Calculated properties

[r²SCAN] 4H-SiC (space group P63mc), Ti on Si's site next to a vacancy of C, 4H polytype, charge +2, on the C site with 4 Si at 1.88 to 1.90 Å and the Si site with 4 C at 1.88 to 1.89 Å (remark: the vacancy's electrons may be shared out unevenly): Bader charge of Si (mean over 3 atoms 2.4 Å from the defect's centre) = 2.16 e, Bader charge of C (mean over 3 atoms 2.5 Å from the defect's centre) = -2.44 e, Bader charge of C (one atom 2.9 Å from the defect's centre) = -2.68 e, Bader charge of C (mean over 4 atoms 3.2 Å from the defect's centre) = -2.69 e, Bader charge of Si (mean over 2 atoms 3.2 Å from the defect's centre) = 2.74 e, Bader charge of C (mean over 2 atoms 3.8 Å from the defect's centre) = -2.71 e
[r2SCAN on r2SCAN+rVV10 geometries] (111)-oriented TiN with O on every N site of the next growth layer and H attached to one of every three such O atoms, Si atom (in SiH3; bonded to 3 H, and to O of the surface) of the adsorbed product of the step O-H* + SiH3(NiPr2) → O-SiH3* + HNiPr2, coverage 1.08 per nm² (remark: an idealized termination; the product may have lower forms): Bader charge of Si (ground state) = 2.76 e, Bader charge of Si (with the core hole, counting its charge) = 2.03 e, adsorbate's gain of Bader electrons with the core hole (which overstates the charge transfer) = 0.57